an antipolar o-ZrO₂ (100) film (Pbca, freestanding, 6 cation layers thick) (indexed on a 10.1 × 5.3 × 5.1 Å cell, at +1.5% biaxial strain, bare) was studied in r2SCAN+rVV10 (remark: not checked against measurements), where its effective coordination number (ECoN) of cation layer 1, counted from the surface (average of the two surfaces) equals 5.3, its effective coordination number (ECoN) of cation layer 2, counted from the surface (average of the two surfaces) equals 6.8 and its effective coordination number (ECoN) of cation layer 3, counted from the surface (average of the two surfaces) equals 6.8.
substitutional nitrogen at the O site in the 180° polarization domain wall lying on (100) in Pca2_1 ZrO₂ (with the tetragonal pattern kept and the polar layers in register, charge -1, defect at (0.25, 0.75, 0.25) of the non-polar parent's cell, 3-fold O site, one defect per 51 Å² of wall) was studied in r2SCAN+rVV10 (remark: not checked against measurements; uncorrected for its images' field, which can attract the wall), where its absolute energy difference between the two domains equals 0.004 eV.